| Compound | Symmetry | Theory | Phonon-limited resistivity at 77 K from the Ziman formula (r2SCAN, including any spin-orbit correction) [μΩ-cm] |
|---|---|---|---|
| TaGeSi | P3212 | the Boltzmann equation for a metal (r2SCAN, scaled by Ziman's formula, with PBEsol's spin-orbit correction) | 6.28 |